HSE12 gives a (001)-oriented surface of GeSi3 (space group Pmmn, #59) (d_slab = 5.5 Å, hydrogen termination) a calculated VBM–CBM gap of 3.04 eV.

r2SCAN+D3(BJ)-ATM gives a (100)-oriented surface of CuScOS (space group P4/nmm, #129) (3.6-Å-thick slab) a calculated VBM–CBM gap of 1.42 eV.

HSE06 predicts that Zr2Pt2SnSi (space group R3m) has a calculated VBM–CBM gap of 1.45 eV.

HSE06 gives NiBi2 (space group Pa-3) a calculated VBM–CBM gap of 0.00 eV.

HSE06 gives the (101) surface of Sc4ZrNi5 (space group P4/mmm) (12.2 Å film) a calculated VBM–CBM gap of 0.00 eV.

HSEsol gives a (001)-oriented surface of PtSrH4 (space group Immm, #71) (14.0-Å-thick slab) a calculated VBM–CBM gap of 2.63 eV.

HSE06 predicts that a (110)-oriented film of Ir4Mg (≈13-Å-thick layer, film plane {210} in the underlying cubic frame, outermost Ir exchanged for Cu) has a calculated VBM–CBM gap of 0.00 eV.

HSEsol predicts that an atomically thin sheet of Mn2MgO8 (space group P-3m1, #164) (3-layer) has a calculated VBM–CBM gap of 2.87 eV.

HSE06 predicts that Co4As3PS4 (space group Cm, #8) has a calculated VBM–CBM gap of 0.86 eV.

GAM gives a (100)-oriented surface of Ga3NiBa (space group I4mm, #107) (6.6-Å-thick slab) a calculated VBM–CBM gap of 0.00 eV.

HSE06 predicts that the (001) surface of SrNiO3 (space group Pnma) (5.3 Å film) has a calculated VBM–CBM gap of 1.38 eV.

PBEsol gives NiCu3AuZr (space group R3m, #160) a calculated VBM–CBM gap of 0.00 eV.

In experiments on bulk In2O3 (corundum type, R-3c), the band gap is 3.0 eV (approximate). HISS predicts that a (11-20)-oriented surface of corundum-type diindium trioxide (space group R-3c, #167) (11.0-Å-thick slab) has a calculated VBM–CBM gap of 2.87 eV.

HSE12s predicts that a (001)-oriented film of HgCdTe2 (film thickness ~12 Å, plane indexed on the ordered lattice, S replacing the outermost Te atoms) has a calculated VBM–CBM gap of 1.22 eV.

HISS predicts that a (010)-oriented surface of LuRb3F6 (space group C2/m, #12) (13.1-Å-thick slab) has a calculated VBM–CBM gap of 8.17 eV.

WC gives Rb2PBr5 (space group I4mm, #107) a calculated VBM–CBM gap of 2.34 eV.

r2SCAN predicts that a (100)-oriented surface of HfSi2C3 (space group Imm2, #44) (8.0-Å-thick slab) has a calculated VBM–CBM gap of 1.00 eV.

HSE06 predicts that a (311)-oriented surface of thorium disulphide (space group Fm-3m, #225) (11.9-Å-thick slab) has a calculated VBM–CBM gap of 3.05 eV.

HSE06 gives MgBaO2 (space group P3121, #152) a calculated VBM–CBM gap of 4.76 eV.

DD-RSH-CAM predicts that In2AlGa2P3S3 (space group Pmm2) has a calculated VBM–CBM gap of 2.39 eV.

PBEsol+DMFT gives a (0001)-oriented surface of SnNiSb (space group R-3m, #166) (14.1-Å-thick slab) a calculated VBM–CBM gap of 0.00 eV.

In experiments on SnS2 (CdI2 type, P-3m1), the band gap is 2.21 eV (indirect, optical absorption). HSE06 predicts that stannic sulfide (space group Fm-3m, #225) has a calculated VBM–CBM gap of 0.00 eV.

HISS gives a (100)-oriented surface of MoTa (space group C2/m, #12) (11.9-Å-thick slab) a calculated VBM–CBM gap of 0.00 eV.

HSE06 predicts that a (10-10)-oriented surface of Nb3Ti3Ge2Si (space group P-62m, #189) (11.8-Å-thick slab) has a calculated VBM–CBM gap of 0.00 eV.